{"compound": "NiGdO2", "space_group": "C2/m, No. 12", "method": "r2SCAN+U", "formation energy [eV per atom]": -2.39}
{"compound": "TaSnCu2Te5", "space_group": "P2_1/m, No. 11", "method": "r2SCAN+rVV10", "formation energy [eV per atom]": -0.24}
{"compound": "Ti4Y2LaN8", "space_group": "I4/mmm, No. 139", "method": "r²SCAN", "formation energy [eV per atom]": -1.68}
{"compound": "MnHgGeO4", "space_group": "Pnma, No. 62", "method": "r2SCAN+U+rVV10", "formation energy [eV per atom]": -1.53}
{"compound": "NiZnSrO3", "space_group": "P4/mmm, No. 123", "method": "r2SCAN+U", "formation energy [eV per atom]": -1.69}
{"compound": "NbTi2NiN5", "space_group": "R3m, No. 160", "method": "r²SCAN", "formation energy [eV per atom]": -0.98}
{"compound": "AlAgV2", "space_group": "Pmma, No. 51", "method": "r²SCAN", "formation energy [eV per atom]": -0.19}
{"compound": "Cr3Ni3Pd", "space_group": "I4mm", "method": "r²SCAN", "formation energy [eV per atom]": 0.00}
{"compound": "Ba2La2NiAs4", "space_group": "P21/m", "method": "r²SCAN", "formation energy [eV per atom]": -1.33}
{"compound": "Cu4Ti3Ca3", "space_group": "Pmma, No. 51", "method": "r²SCAN", "formation energy [eV per atom]": -0.10}
{"compound": "BiGeNbSe6", "space_group": "P-31m", "method": "r2SCAN+rVV10", "formation energy [eV per atom]": -0.38}
{"compound": "MoSn3As6", "space_group": "P-1", "method": "r2SCAN+rVV10", "formation energy [eV per atom]": -0.06}
{"compound": "Ni3Fe3Sb4", "space_group": "P-4m2, No. 115", "method": "r2SCAN+rVV10", "formation energy [eV per atom]": 0.03}
{"compound": "GaCuAs2Se2", "space_group": "Cm, No. 8", "method": "r²SCAN", "formation energy [eV per atom]": -0.26}
{"compound": "SnGa3Rh6Mn2Zr2", "space_group": "R3m, No. 160", "method": "r²SCAN", "formation energy [eV per atom]": -0.70}
{"compound": "Ni3VO5", "space_group": "P-1", "method": "r2SCAN+U", "formation energy [eV per atom]": -1.62}